DFT results

Crystal	Space group	Theory	Result
Li2Ge2Te3	Cm, #8	r²SCAN	net spin moment 0.00 Bohr magnetons per atom
TcBa2NaH6	P-3m1, #164	r²SCAN	ρ_calc 4.25 g/cm3; signed distance to the hull of all other phases (positive above) 56 meV per atom; cohesive energy Ec 2.99 eV per atom